Computed values

HfS2, P-3m1 phase, with 11.1% of Hf replaced by Ta (1.7 × 10^21 cm^-3), layered bulk, neutral dopants in a periodic supercell, undoped r2SCAN+rVV10 lattice parameters, without SOC | r2SCAN on r2SCAN+rVV10 geometries (remark: the same calculation in HSE06 missed its lab check) | optical effective mass (undoped host with as many electrons in rigid bands) 0.721 m_e | unscreened plasma energy (undoped host with as many electrons in rigid bands) 1.78 eV
amorphous SiO2 with a surface fluorine density of 4.1 nm⁻², N atom (bonded to 3 C; one of 2 alike) of intact adsorbed 1,3-dimethylimidazol-2-ylidene, θ = 0.69 nm⁻² | r2SCAN on r2SCAN+rVV10 geometries (remark: one small patch, and a learned potential made the glass; the surface is metastable, as it has a lower form) | Bader charge of N (ground state) -1.32 e | Bader charge of N (with the core hole, counting its charge) -1.21 e | adsorbate's gain of Bader electrons with the core hole (which overstates the charge transfer) 0.14
amorphous mixed oxide of indium, gallium and zinc in the atomic proportions 1:4:1, O atom (bonded to 2 Ga and 1 Zn; 3.20 Å from the defect) at interstitial H (charge +1; as a hydroxyl; nearest metals Zn at 2.4 Å, In at 2.7 Å, In at 2.8 Å, Zn at 2.9 Å and Ga at 3.2 Å) | LAK on r2SCAN geometries (remark: such values missed their lab check; a learned potential made the glass) | quadrupole coupling C_Q of ¹⁷O 4.34 MHz
the reaction Hf(CH3)2* → Hf(CH2)(CH3)* + H* on Si-terminated HfSi(210) (axes b < c < a) | RPBE//rev-vdW-DF2 (remark: this method puts whole depositions too far uphill) | reaction energy (each species adsorbed separately) 0.70 eV